DFT results

Formula; Space group; Case; experimental value; Method; Remark; Result
AgSnF6; #2; +1.5% biaxial strain in the (001) plane; -; LDA; -; "density of states N(E) averaged over approximately EF ± 0.2 eV 0.644 states/eV per atom; total energy per atom referenced to zero strain 0.004 meV/atom; mean in-plane stress σ∥ (positive = tensile) 0.477 GPa"
WTiO4; #65; +2.25% shear strain between [100] and [010]; -; PBEsol; -; calculated bandgap energy 0.0 eV
AlN; -; +1% biaxial strain in the (0001) plane, other dimensions held; unstrained AlN (P63mc): electronic permittivity 4.6; PBEsol; -; "lowest zone-center optical phonon frequency (negative if imaginary) 238.2 cm^-1; mean electronic dielectric constant ε∞ 4.602"
C; Fd-3m; -1% biaxial strain in the (111) plane; unstrained C (diamond, Fd-3m): a = 3.567 Å (natural diamond), density 3.513 g/cm³ (293 K, gem quality); PBEsol; -; "a 3.534 Å; mass density 3.614 g/cm3; mean distance to the closest neighbouring atom 1.527 Å; smallest first-neighbour distance of carbon 1.527 Å; maximum first-shell C–neighbour separation r_max 1.540 Å; relative change in the (111) interplanar spacing 0.117 %"
Ag3Al4; #38; -; -; PBE; -; calculated bandgap energy 0.0 eV
PbFe2ZrO6; #146; -; -; PBE; doubtful; me* 7.78 m_e
Sn2S3Se; Imm2; -1.2% uniaxial strain along [100]; -; LDA; doubtful; mh* (harmonic average over directions) 0.516 m_e
Al7P3As2Sb2; #160; -; -; PBEsol; doubtful: the gap is so narrow that the bands may be inverted; mh* (harmonic average over directions) 0.265 m_e
Mn4N; #215; -; -; PET-OMat-S (machine-learned potential); without LO-TO splitting; ω_max(Γ) 590 cm^-1
YScTa2O8; P2; -; -; PBE; -; volume 12 Å³ per atom
HfZr2Al2N5; #166; -; -; PBEsol; -; ΔHf -1.6 eV atom⁻¹
B2 KCl; #221; on the lattice of TlCl; -; r2SCAN; -; "mean distance to the closest neighbouring atom 3.321 Å; average nearest-neighbor distance at the 8-coordinate K site 3.321 Å"
hcp Cd; -; -3% biaxial strain in the (10-10) plane; -; CHGNet 0.3.0 (machine-learned potential); -; lowest zone-center optical phonon frequency (negative if imaginary) 16.76 cm^-1
LaCN2Cl; #11; -; -; optB88-vdW; doubtful; mh* (harmonic average over directions) 4.535 m_e
LiF; -; -; bulk modulus 70 GPa (rocksalt, adiabatic); LDA; -; bulk modulus 87 GPa
InB3N3P; #25; -; -; MACE-MPA-0+D3(BJ) (machine-learned potential); -; ΔHf -0.1 eV atom⁻¹
Co4GeSn; #187; -; -; MACE-MPA-0 (machine-learned potential); -; lowest zone-center optical phonon frequency (negative if imaginary) -89.07 cm^-1
Ge2Y2O5; P-3m1; -; -; LDA; -; calculated minimum direct band gap 0.785 eV
HfSnO4; #115; at 15 GPa; -; PBEsol; -; volume 10 Å³ per atom
LaYCF; R3m; -; -; PBEsol; -; "DOS at EF 0.390 states/eV per atom; average electron speed at the Fermi level 4.917 10⁵ m/s"
W3Hf2Si10; #12; -; -; revTPSS; -; density of states N(E) averaged over approximately EF ± 0.4 eV 0.268 states/eV per atom
VNbP2; P3m1; at 6 GPa; -; PBEsol; -; density of states N(E) averaged over approximately EF ± 0.2 eV 0.656 states/eV per atom
Sr2CaV2O6; #44; -; -; PBE+U; -; ΔHf -2.9 eV atom⁻¹
Sb2SSeTe; R3m; -; -; PET-MAD-S 1.6+D3(BJ) (machine-learned potential); without LO-TO splitting; ω_max(Γ) 210 cm^-1